| compound | symmetry | system | functional | remark | result |
|---|---|---|---|---|---|
| PbAlAg2La | I4mm, tetragonal | ordered I4mm structure with 50% unlike-atom pairs | DFT-r2SCAN | doubtful | relative energy vs. P4/mmm ordering -20.12 meV atom⁻¹ |
| Ni2PdFeMn2 | P3m1, trigonal | - | DFT-r2SCAN | - | atomic volume 12.8 Å³ per atom |
| Ga3In3PAs5 | R3, rhombohedral | -1% uniaxial strain parallel to [0001] | r2SCAN0 | - | calculated Eg 1.45 eV |
| Ga2AlIn2P4As | Cm, monoclinic | -1.2% uniaxial strain parallel to [100] | DFT-r2SCAN | - | electron effective mass m* 0.13 mₑ |
| RuTiO4 | C2/m, monoclinic | - | DFT-PBEsol | - | total magnetic moment per atom 0.33 μB/atom |
| Nb3TiY2Ge4 | C222, orthorhombic | - | PET-OMat-S (machine-learned potential) | - | compression modulus 116 GPa |
| PdCoPt6Fe8 | P-1, triclinic | - | DFT-PBEsol | - | electronic density of states near the Fermi level (within about 0.4 eV) 0.886 states/eV per atom; degree of spin polarisation around EF -28.10 %; largest single-site spin moment (m_max) 2.887 Bohr magnetons |
| Al5In2P3As4 | R3m, rhombohedral | 3 GPa | DFT-PBEsol | - | electron effective mass m* 0.32 mₑ |
| CrZn2S4 | Aem2, orthorhombic | - | r2SCAN+rVV10 | - | total magnetic moment per atom 0.29 μB/atom |
| SrKSb | P4/nmm, tetragonal | - | DD-RSH-CAM | - | calculated Eg 2.01 eV |
| Ga3In3AsN5 | Pm, monoclinic | - | DFT-HSE06 | - | atomic volume 15.5 Å³ per atom |
| NbCr2Se5S | Cm | -0.5% uniaxial strain along [010] | rev-vdW-DF2 | - | electronic density of states near the Fermi level (within about 0.2 eV) 0.478 states/eV per atom; degree of spin polarisation around EF 28.77 %; largest single-site spin moment (m_max) 2.475 Bohr magnetons; strain energy Es 0.238 meV atom⁻¹; axial stress under uniaxial loading (tensile positive) -0.508 GPa |
| Fe2Ca2Ge2N | C2/m, monoclinic | - | DFT-r2SCAN | doubtful: it includes the strain energy of another functional's geometry | formation energy from the elements -0.47 eV per atom |
| ZnMgSe2 | Pmc21, orthorhombic | - | DFT-HSE06 | - | atomic volume 24.7 Å³ per atom |
| SnCaI4 | C2/m, monoclinic | - | r2SCAN+rVV10 | without LO-TO splitting | top zone-centre optical mode 194 cm^-1 |
| InPd2Y2 | P4/mbm, tetragonal | - | DFT-PBEsol | - | electronic density of states near the Fermi level (within about 0.2 eV) 0.524 states/eV per atom |
| Mn5Ga6 | Immm | - | HSE03 | - | calculated Eg 0.00 eV |
| Zn2HgCd2Te5 | I-4m2, tetragonal | - | PET-MAD-S 1.6+D3(BJ) (machine-learned potential) | - | atomic volume 31.8 Å³ per atom |
| TiZrN2 | C2, monoclinic | -3% equibiaxial strain in (010) | DFT-r2SCAN | - | longest Ti–neighbour distance in the first coordination sphere 2.269 Å; εzz (z normal to the (010) plane) 2.147 % |
| LiRbH2Br2Cl2 | P1, triclinic | - | DFT-r2SCAN | - | formation energy from the elements -1.27 eV per atom |
| CdCuHf | P-62m, hexagonal | - | DFT-PBEsol | - | atomic volume 17.2 Å³ per atom |
| TiBrI2 | Ama2, orthorhombic | uniaxial strain ∥ [010]: +3%, transverse dimensions constant | rVV10 | doubtful: the k-mesh, or the interpolation on it, may be too coarse | total magnetic moment per atom 0.04 μB/atom |
| Ni7InO12 | Im-3, cubic | - | DFT-r2SCAN | - | crystal density 6.577 g cm⁻³; mean NN distance 1.897 Å; unit-cell edge length a 7.129 Å; mean In-site bond distance (CN = 12) 2.513 Å |
| TiSiP | P4/nmm, tetragonal | +1.5% uniaxial strain parallel to [110] | PET-MAD-S 1.6 (machine-learned potential) | - | atomic volume 14.8 Å³ per atom |
| CrMoCN | P3m1 | +2% biaxial strain in the (0001) plane | SevenNet-l3i5 (machine-learned potential) | - | atomic volume 9.9 Å³ per atom |
| Ta2TiZrN4 | Pmm2, orthorhombic | - | DFT-PBEsol | - | atomic volume 10.5 Å³ per atom |
| Al4B3P3As4 | R3m | - | AK13 | - | electron effective mass m* 0.23 mₑ |
| PdIr3Sc2Si4 | P-4m2, tetragonal | fixed La2Ir3PdSi4 cell | DFT-HSE06 | - | electronic density of states near the Fermi level (within about 0.2 eV) 0.387 states/eV per atom |
| AlCu2Ti | P63/mmc, hexagonal | +0.75% equibiaxial strain in (0001) | EAM (force field) | - | strain energy Es 0.921 meV atom⁻¹; direction-averaged in-plane stress σip (positive for tension) 1.236 GPa |
| Fe2LaBaO5 | P4/mmm, tetragonal | ↑↓↑↓ spin stacking of (001) planes | DFT-r2SCAN | doubtful: it includes the strain energy of another functional's geometry | energy difference E − E(FM start) 54.04 meV per Fe atom |
| Nb2SrS6 | P-31m, trigonal | - | DFT-HSE06 | - | crystal density 3.467 g cm⁻³; mean NN distance 2.497 Å; unit-cell edge length a 6.329 Å; unit cell dimension c 6.431 Å; mean S-site bond distance (CN = 2) 2.431 Å |
| alpha-MoNiO4 | - | +0.8% equibiaxial strain in (001) | DFT-HSE06 | - | total magnetic moment per atom 0.33 μB/atom |